First-principles data

Crystal, Space group, Theory, Result
Ba3Pt2, R-3m, r2SCAN+rVV10, mean Bader charge (Ba) 1.01 e; mean Bader charge (Pt) -1.51 e
Y2Mg3Ag4, P-3m1, DFT-r2SCAN, mean Bader charge (Y) 1.59 e; mean Bader charge (Mg) 1.30 e; mean Bader charge (Ag) -1.77 e